Computed values

At the harmonic transition-state theory on RPBE//rev-vdW-DF2 level, SiH3N(CH3)2* → SiH2N(CH3)2* + H* on NbSi2(10-12), Si-terminated, 3.9 CH3O nm⁻² precoverage (1.53 nm² cell) (remark: an adsorbed state may be short-lived; the layer rearranges into a higher form than its reference, and a lower one may exist; may be too fast, as any rise to the separated fragments isn't counted) shows a lg(k_fwd/s⁻¹) at 200 °C of 13.0, a lg(k_fwd/s⁻¹) at 300 °C of 13.1 and a lg(k_fwd/s⁻¹) at 400 °C of 13.1.
According to PBEsol on r2SCAN+rVV10 geometries, the Mo(110)/wz-Al0.67Sc0.33N(0001)/Mo(110) heterostructure under short-circuit conditions (8 cation planes thick, ordered alloy with zigzag chains of the rarer cation, bcc Mo strained to fit the film, single domain, with 1/3 O added for each outermost cation at its top interface, polarized toward the top interface) (remark: the same calculation in HSE06 missed its lab check; an interface reacted) has an electron injection barrier at the electrode from which the polarization points away of 0.75 eV, an electron injection barrier at the electrode to which the polarization points of 0.99 eV, a hole injection barrier at the electrode from which the polarization points away of 2.07 eV and a hole injection barrier at the electrode to which the polarization points of 1.83 eV.
According to transition-state theory on rev-vdW-DF2//r2SCAN+rVV10, the reaction CBr4(g) → CBr3* + Br* (dissociative adsorption) at two atoms of one trimer (bare As and bare As) on clean GaAs(111)B-2×2 (1.66 nm² cell) (remark: r2SCAN+rVV10 missed its lab check on barriers; a structure isn't fully relaxed; the path was followed in a higher electronic state) has a log10 of the gas-surface reaction rate in s⁻¹ per free site at a reactant gas pressure of 1 Torr and 400 °C of -3.7, a log10 of the gas-surface reaction rate in s⁻¹ per free site at a reactant gas pressure of 1 Torr and 550 °C of -2.6, a log10 of the gas-surface reaction rate in s⁻¹ per free site at a reactant gas pressure of 1 Torr and 700 °C of -1.8, a log10 k (s⁻¹) for barrier crossing from the adsorbed state, 400 °C of 4.3, a log10 k (s⁻¹) for barrier crossing from the adsorbed state, 550 °C of 5.9 and a log10 k (s⁻¹) for barrier crossing from the adsorbed state, 700 °C of 7.1.
At the HSE06 level, the yttrium-tantalum pair (Y_Zr–Ta_Zr) in monoclinic zirconia (P21/c) (charge -1, spin 1/2, about C1 symmetry, nucleus: Ta with 7 O at 2.01 to 2.24 Å, part of the defect and with the most spin) (remark: transition-metal guests' couplings missed their lab check; much of the isotropic part may be the PAW potential's error; the PAW potential made test molecules' isotropic parts too large; the orbital term is left out, and may be large; the isotropic part lacks core polarization; in a test radical the isotropic part was over 25% off the all-electron value) shows an isotropic hyperfine coupling constant of ¹⁸¹Ta of -439 MHz.
According to r2SCAN+rVV10, the reaction Si-H + CH3OH → Si-OCH3 + H2 of one molecule with one Si-H bond in hydrogenated amorphous silicon carbide (SiC:H) with 42% H (modelled as Si40C44H60) (at one 1.49 Å bond picked for a low transition state, with the attacked Si bonded to 1 H and 3 C, and the leaving H to 1 Si, with the molecule beside it, before it reacts) (remark: the glass is a bond-switching model) has a d(Si–H) between the attacked and leaving atoms of 1.50 Å, a distance from the molecule-derived O to the attacked Si site of 3.63 Å, a distance between the attacking molecule's oxygen and the transferring hydrogen of 0.97 Å and a r(H···H) between the transferring and leaving atoms of 2.09 Å.
According to LAK on r2SCAN geometries, an In atom (bonded to 5 O; 2.15 Å from the defect) at an O vacancy with one H 3.7 Å away (charge -1; as H on metal; the missing O was bonded to 1 In, 1 Ga and 1 Zn; the metals nearest to the vacant site are In at 2.2 Å, In at 2.6 Å, Ga at 3.3 Å, Zn at 3.6 Å and Ga at 3.8 Å) in amorphous phase of In-Ga-Zn-O with 2:1:1 cation stoichiometry (remark: such values missed their lab check, which had only other elements; a learned potential made the glass; it may ionize in a larger cell; metals trap two of the electrons, and in HSE06 such forms are almost never as stable as charge +1; includes a lasting rearrangement of the glass) has a nuclear quadrupole interaction constant C_Q(¹¹⁵In) of 298 MHz.
According to r2SCAN, an O atom (bonded to 4 In; 3.05 Å from the defect) at interstitial H (charge -1; as H on metal; nearest metals In at 1.7 Å, In at 3.1 Å, In at 3.1 Å, In at 3.2 Å and In at 3.5 Å) in amorphous In2O3 (remark: not checked against measurements; a learned potential made the glass; usually not the lowest form at this charge; includes a lasting rearrangement of the glass; without the cell's charged background, about 0.2 eV higher per unit of positive charge; with the core hole its sign may differ) has an O 1s XPS binding energy shift (initial-state approximation) referenced to the mean of all O sites in the defect-free film of -0.05 eV and an initial-state oxygen 1s core-electron binding energy minus that of the same atom without the defect of 0.13 eV.
According to r2SCAN+rVV10, the band of the in-plane vibration of H bonded to three Ru (2 modes per cell) at the reacting site after the step RuCp2 → C10H9Ru* + H* (RuCp2 dissociates at a C-H bond of a ring) on adsorbate-free Ru(0001) (1.0 nm² cell) (remark: such values missed their lab check in r2SCAN+rVV10; the product may have lower forms) has a lower end of the band's harmonic frequency range of 814 1/cm and a highest harmonic frequency in the band of 821 1/cm.
According to HSE06 at r2SCAN's lattice, the hydrogen-vacancy pair (H_i–V_Zn) in cubic zinc sulfide (charge -1, C3v symmetry, local vibrational mode: the 3rd highest of 3, mostly of atoms other than the defect's H, 2-fold degenerate, in a phonon gap) (remark: its lab check passed, but had no case like this) has a vibrational wavenumber in the harmonic approximation using a cell with 64 sites and a single k point of 261 1/cm.
At the harmonic transition-state theory on optB88-vdW//rev-vdW-DF2 level, the reaction MoBr4* → MoBr3* + Br* on Mo(110) precovered with 10.7 O per nm² (1.12 nm² cell) (remark: the same calculation in rev-vdW-DF2 missed its lab check on clean surfaces' barriers; the layer has a lower arrangement that the search missed; the layer rearranges into a higher form than its reference, and a lower one may exist; may be too fast, as any rise to the separated fragments isn't counted) shows a log₁₀ of the reaction probability per gas-surface collision at 300 °C, without blocking by the layer of 0.0.
According to HSE06 on r2SCAN geometries, heavily germanium-doped BP (F-43m, 1.3×10²¹ dopant atoms/cm³ on 3.12% of the phosphorus sites) (periodic array of neutral dopants, at the undoped r2SCAN lattice, no spin-orbit coupling) (remark: not checked against measurements) has a rigid-band EV − EF of the undoped host at the same hole density of 0.357 eV and a density of states at EF with the host bands unperturbed and EF shifted to give the same hole concentration of 5.8e+21 per eV per cm³.
At the r2SCAN+rVV10 level, a 6-layer stack of BN in Ab Bc Ca Bc Ca Bc stacking (sites lettered from the bottom, anions in capitals) (remark: not checked against measurements) shows a VBM weight on layer 6 from the bottom of 0.00 %, a conduction band edge at M with respect to the vacuum level above the slab of -1.208 eV, a proportion of the conduction-band-edge state localised in layer 1 from the bottom of 6 %, a proportion of the conduction-band-edge state localised in layer 2 from the bottom of 18 %, a proportion of the conduction-band-edge state localised in layer 3 from the bottom of 46 % and a proportion of the conduction-band-edge state localised in layer 4 from the bottom of 19 %.
At the r2SCAN level, an additional He atom in a-Ta36Si14N50 (in one cell, at the most stable site, with nearby atoms N 2.48, N 2.52, N 2.54, N 2.55, N 2.57, N 2.59, Si 2.66, Ta 2.68, Ta 2.77, N 2.80, Ta 2.93, Ta 3.16, Ta 3.18, Ta 3.22 Å away) (remark: a learned potential made the glass) shows a q_Bader(He) of -0.06 e, an estimated partial volume per He atom of 1.4 Å³ and a max. displacement u_max of the host atoms (reached by N) of 0.04 Å.
According to HSE06 ΔSCF on r2SCAN+rVV10 geometries, a Si atom (in a molecule with no bond to the surface; bonded to N and 3 C) of intact adsorbed SiMe3(NH2) on α-cristobalite SiO2(101) with 4.9 single silanols per nm² (coverage 0.61 per nm²) (remark: not checked against measurements) has a core-level Si 2p3/2 binding-energy shift (relative to Si bonded to N and 3 C in gaseous SiMe3(NH2)) of 0.09 eV.
According to HSE06 ΔSCF on r2SCAN+rVV10 geometries, a surface In atom (bonded to 3 P, and to N of the adsorbate; 0.4 Å below the adsorbate-free surface's top heavy atom; one of 2 alike) beside intact adsorbed Hf(NMe2)4 on bare InP(110) (coverage 0.68 per nm²) (remark: its lab check passed, but had no case like this) has an In 3d5/2 binding energy shift relative to the substrate peak of -0.05 eV.
At the ωB97X-D3(BJ) level, the pre-reactive complex of the abstraction TiCl4 + GeH3 → TiCl3 + GeH3Cl in the gas phase (doublet) shows a Ti–Cl separation for the bond that undergoes scission in the reaction of 2.16 Å, a Ti-Cl Mayer bond order (bond broken by the reaction) of 1.18, a r(Ge–Cl) for the bond made in the reaction of 3.64 Å and a bond order (Mayer) of the Ge–Cl bond formed on going from reactants to products of 0.00.
At the r2SCAN level, vacancy-mediated antimony diffusion in W2C (ditungsten carbide) (P-31m) (on W's site, paired with a vacancy of W) shows a QTAIM (Bader) net atomic charge of Sb at the saddle point of 0.56 e, a magnetic moment of Sb at the transition state of 0 μB, a relaxation volume at the saddle point of 3.1 Å³, a shortest Sb-C interatomic distance at the saddle point of 2.22 Å and a shortest Sb-W interatomic distance at the saddle point of 2.62 Å.
At the r2SCAN level, a Ga atom (with a share of the trapped electrons; neighbours O at 1.88, 1.90 and 1.99 Å; nearest metal Zn at 2.34 Å; 4.6 Å from the defect) at interstitial H (charge -1; as a hydroxyl; nearest metals Zn at 2.5 Å, Zn at 2.6 Å, Zn at 3.0 Å, Ga at 3.0 Å and Zn at 3.2 Å) in amorphous Ga-Zn mixed oxide with a molar Ga-to-Zn ratio of 1:1 (remark: not checked against measurements; a learned potential made the glass; metals trap two of the electrons; without the cell's charged background, about 0.2 eV higher per unit of positive charge; with the core hole its sign may differ) shows a Ga 1s XPS binding energy shift (initial-state approximation) referenced to the mean of all Ga sites in the defect-free film of -0.25 eV and an initial-state gallium 1s core-electron binding energy minus that of the same atom without the defect of -0.45 eV.
According to PBEsol on rescaled r2SCAN geometries, an isolated 2.23 nm thick (0001) slab of Re (rhenium) (P63/mmc) (10 atomic layers, 300 K, current along [11-20]) (remark: not checked against measurements) has a G_ball/W of 31.1 G₀/nm, an area-normalized ballistic conductance of 1.08 ×10¹⁵ S/m², a conductance per unit cross section relative to bulk in the ballistic limit of 0.938 and a (σ/τ)/(σ/τ)_bulk at equal constant τ of 0.942.
According to r2SCAN+rVV10, one W adatom at the triangular-microfaceted B step of the Cu(111) surface (remark: this method missed its lab check on metal adatoms; functionals disagree on its spin; one such structure, met by chance) has an adsorption energy relative to the gas-phase atom after incorporation into or restructuring of the surface of -5.000 eV.
According to r2SCAN, a Zn atom (with a share of the trapped electrons; neighbours O at 1.94, 1.95 and 2.00 Å; nearest metal In at 2.61 Å; 3.31 Å from the defect) at interstitial H (charge -1; as a hydroxyl; nearest metals In at 2.5 Å, In at 2.6 Å, In at 2.8 Å, In at 2.9 Å and In at 3.3 Å) in amorphous In-Zn mixed oxide with a molar In-to-Zn ratio of 1:2 (remark: a learned potential made the glass; metals trap two of the electrons, and in HSE06 such forms are almost never as stable as charge +1; includes a lasting rearrangement of the glass) has an increase in s-electron count within the atomic sphere relative to the same atom without the defect of 0.07.
According to harmonic transition-state theory on r2SCAN+rVV10//rev-vdW-DF2, the decomposition of surface-bound Pt(CH2CHCH2)2 to surface-bound Pt(CH2CHCH2)(CH2CHCH) and hydrogen adatom on Pt(111) (remark: the same calculation in rev-vdW-DF2 missed its lab check on barriers) has a lg(k_fwd/s⁻¹) at 200 °C of 6.2, a lg(k_fwd/s⁻¹) at 300 °C of 7.5, a lg(k_fwd/s⁻¹) at 400 °C of 8.4, a 300 °C reverse rate constant per site at unit coverages, log10(k/s⁻¹) of 4.3 and a log10 of the probability of reaction per surface impingement from the gas at 300 °C of 0.0.
According to r2SCAN, a Ga atom (bonded to 4 O at 1.84 to 1.87 Å) in amorphous Ga-Zn mixed oxide with a molar Ga-to-Zn ratio of 1:2 (defect-free, quenched sample 4) (remark: such values missed their lab check; a learned potential made the glass) has a NQCC C_Q for Ga-71 of 10.0 MHz and an EFG asymmetry parameter η of 0.36.
According to PBEsol, a free-standing 1.2 nm thick (111) film of Ni (Fm-3m) (6 atomic layers, 300 K, current along [10-1]) (remark: not checked against measurements) has a ballistic electrical conductance per unit width with a rigid -0.2 eV shift of the Fermi level of 25.5 G₀/nm, a ballistic electrical conductance per unit width with a rigid -0.1 eV shift of the Fermi level of 25.3 G₀/nm, a ballistic electrical conductance per unit width with a rigid +0.1 eV shift of the Fermi level of 26.3 G₀/nm and a ballistic electrical conductance per unit width with a rigid +0.2 eV shift of the Fermi level of 23.8 G₀/nm.
At the ωB97X-D3(BJ) level, the gas-phase protolysis Ta(CH3O)3Cl2 + CH3OH → Ta(CH3O)4Cl + HCl shows a reacting Ta-Cl bond length in reactant 1 of 2.42 Å, a MBO(Ta–Cl) for the reacting bond in the first reactant of 0.85, an atomic charge of Ta in the first reactant from Hirshfeld population analysis of 0.79 e, a H–O interatomic distance for the bond undergoing reaction in the second reactant of 0.96 Å and a Mayer's bond order for the reacting hydrogen-oxygen bond in the second-listed reactant of 0.98.
At the r2SCAN+rVV10 level, an isolated slab with 8 metal-atom layers built from bulk antipolar Pbca HfO2 in the (011) orientation (indexed on a 10.0 × 5.2 × 5.0 Å cell, with 6 H2O taken up on each face per 72 Å² cell) (remark: not checked against measurements) shows an energy above the monoclinic bulk (space group P21/c), with H2O referenced to the free molecule at 0 K of -2.3 meV per cation and a parent bulk phase energy with the monoclinic (P21/c) bulk set to zero of 24.0 meV per cation.
At the HSE06 level, interstitial Co in 3C-SiC (F-43m) (charge +1, 2 unpaired electrons) (remark: from a small supercell, whose images affect the defect strongly) shows an on-site force constant of Co along the softest direction of 17.8 eV/Å², an on-site force constant of Co along the intermediate principal axis of 20.0 eV/Å² and an on-site force constant of Co along the stiffest direction of 20.0 eV/Å².
At the harmonic transition-state theory on RPBE//rev-vdW-DF2 level, the reaction SiHCl3* → SiHCl2* + Cl* on Si-terminated IrSi(011) (axes b < a < c) precovered with 7.6 Si per nm² (1.57 nm² cell) (remark: the saddle is mainly another motion than the bond's breaking; the reactant is unbound in this method, so this means little) shows a lg(k_fwd/s⁻¹) at 200 °C of 6.5, a lg(k_fwd/s⁻¹) at 300 °C of 7.5 and a lg(k_fwd/s⁻¹) at 400 °C of 8.2.
According to HSE06 (partly with r2SCAN force constants) + T-matrix and Boltzmann transport, interstitial Mo in cubic BAs (F-43m) (neutral, 1e20 defects/cm³) (remark: the same calculation in r2SCAN missed its lab check; from a small supercell, whose images affect the defect strongly) has a relative reduction in κph (300 K) of 94 % and a defect-induced thermal resistivity at 300 K of 10 m K/kW.
According to PBEsol, B diffusion along the Σ19 (116)[1-10] symmetric tilt grain boundary in bcc W (remark: the same calculation in r2SCAN missed its lab check) has an interstitial B migration energy along [1-10] of 1.51 eV.
At the r2SCAN level, an O atom (bonded to 2 In and 1 Ga; 2.78 Å from the defect) at an O vacancy (charge 0; the missing O was bonded to 1 In and 2 Ga; nearest metals In at 1.3 Å, Ga at 1.6 Å, In at 3.5 Å, Ga at 3.5 Å and Ga at 3.5 Å) in amorphous In-Ga oxide (In:Ga = 1:1) (remark: such values missed their lab check; a learned potential made the glass; includes a lasting rearrangement of the glass) shows a C_Q(¹⁷O) of 5.27 MHz and an EFG asymmetry parameter η of 0.22.
At the r2SCAN level, Ga migration by the vacancy mechanism in Nb2N (P-31m) (on Nb's site, paired with a vacancy of Nb, rich limits set by the pure elements or spontaneous vacancies, ignoring other compounds) (remark: this method missed its lab check; diffusion in real samples may be far faster) shows an Ea for diffusion, equilibrium cv, Nb-rich of 5.66 eV and an Ea for diffusion, equilibrium cv, N-rich of 4.08 eV.